Calculated properties

crystal & symmetry & system & method & d_max from Cl to its first coordination shell [Å] \\
\hline
C₂H₆Cl₅SeTa & Cmc2₁, #36 & +1% (001) biaxial strain & HSE06+D3 & 2.329 \\